Calculated properties

| Compound | System | Functional | Remark | Result |
|---|---|---|---|---|
| SiO2 (amorphous, dried, strained and exposed Si, free OH: 1.4/nm²) | N atom (in C6H16HfN2; bonded to 2 C and Hf, and to Si of the surface) of reacted Hf(NEtMe)4 (split into C6H16HfN2 (on O and Si) and 2 × C3H8N (on Si)), coverage 0.69 per nm² | HSE06 ΔSCF on r2SCAN+rVV10 geometries | its lab check passed, but had no case like this; one small patch, and a learned potential made the glass; the surface is metastable, as it has a lower form; other products may be lower | N 1s binding energy (referenced to the vacuum level of the adsorbate-free surface, calibrated to one measured line) 404.64 eV |
| β-Si3N4(0001) termination carrying 6.0 NH2 + 6.0 NH per nm² | surface N atom (bonded to H and 2 Si; donating an H bond to N; 1.5 Å below the surface's top heavy atom; one of 9 alike) | HSE06 ΔSCF on r2SCAN+rVV10 geometries | its lab check passed, but had no case like this | N 1s ionization potential (IP, relative to vacuum, aligned to one experimental line) 400.96 eV; N 1s CLS relative to the substrate component 0.52 eV |
| clean Ru(0001) | N atom (bonded to N and C, and to 2 Ru of the surface) of intact adsorbed benzotriazole, coverage 0.99 per nm² | r2SCAN ΔSCF on r2SCAN+rVV10 geometries | its lab check passed, but had no case like this | N 1s core-level binding energy (CLBE, Fermi-level reference, aligned to one measured peak) 398.86 eV |